DFT results

## Ge4Si3 (Cm)
r2SCAN results
lattice constant a: 17.14 Å
lattice constant b: 3.940 Å
lattice constant c: 9.635 Å

## MgSc3S (Pm-3m), manganese substituting for magnesium (MnMg), 1 in 8
PBEsol results
lattice constant a: 4.807 Å
mean distance from the doped site to its 12 nearest neighbours: 3.274 Å
change in volume per atom: -1.222 %

## HfNb2TiO8 (Cmm2)
r2SCAN results
lattice constant a: 6.733 Å
lattice constant b: 6.759 Å
lattice constant c: 6.205 Å
density: 6.353 g/cm³
mean distance to the nearest neighbour: 2.017 Å
shortest distance between two atoms: 1.997 Å

## Al4Ir2CoNi (C2/m)
r2SCAN results
lattice constant a: 7.451 Å
lattice constant b: 4.021 Å
lattice constant c: 7.438 Å
density: 10.01 g/cm³
mean distance to the nearest neighbour: 2.517 Å
mean distance from Al to its 8 nearest neighbours: 2.548 Å